- InGaZnO4 (amorphous, low density, 5.53 g/cm³), O atom (bonded to 3 In and 1 Zn; 3.24 Å from the defect) at interstitial H (charge +1; as a hydroxyl; nearest metals Zn at 2.4 Å, Zn at 2.5 Å, Zn at 2.7 Å, In at 3.1 Å and Ga at 3.4 Å): r2SCAN (remark: not checked against measurements; a learned potential made the glass; includes a lasting rearrangement of the glass; without the cell's charged background, about 0.2 eV higher per unit of positive charge; with the core hole its sign may differ) initial-state O 1s core-level binding energy shift relative to the O average in the defect-free film 0.41 eV, initial-state oxygen 1s core-electron binding energy minus that of the same atom without the defect 0.17 eV